Compound; Space group; Case; Theory; Remark; Result
amorphous Si3N4 with areal densities of 4.3 × 10¹⁴ NH2/cm² and 4.3 × 10¹⁴ NH/cm²; -; "Br atom (bonded to Si of the surface; accepting an H bond from N) of reacted HfBr4 (split into Br3Hf (on N) and Br (on Si)), at a coverage of 0.86/nm²"; HSE06 ΔSCF on r2SCAN+rVV10 geometries; "its lab check passed, but had no case like this; one small patch, and a learned potential made the glass; the surface is metastable, as it has a lower form; other products may be lower"; Br 3d5/2 XPS binding energy referred to the vacuum level of the surface before adsorption and calibrated to a single measured peak 73.39 eV
gaseous WH2Cl4⁻; -; doublet, anion of: tetrachlorodihydridotungsten; ωB97X-D3(BJ); -; "∠(Cl–W–H)_max 139 deg; H–W–H interatomic angle 59 deg"
Si(100)(2×1)-H, one H atop each dimer atom; -; "etch step (*Si)2SiF2 → the surface without it + SiF2(g) (SiF2 leaving; once the site has reacted with 1 HF), lateral cell area of 1.18 nm²"; rev-vdW-DF2//r2SCAN+rVV10; r2SCAN+rVV10 missed its lab check on desorption; ΔE_rxn including desorption of the products 2.97 eV
rhombohedral BaTiO3; R3m; C on Ti's site, in the growth that favours it most, with chemical potentials relative to the elements of 0 eV for C and -4.83 eV for Ti; r2SCAN with HSE06 band edges; not checked against measurements; "charge-state +4 formation energy (EF at the VB maximum) -0.99 eV; charge-state +3 formation energy (EF at the VB maximum) -0.17 eV; charge-state +2 formation energy (EF at the VB maximum) 1.24 eV; charge-state 0 formation energy (EF at the VB maximum) 2.21 eV; charge-state -2 formation energy (EF at the VB maximum) 10.95 eV; formation energy for EF in the middle of the band gap 2.21 eV"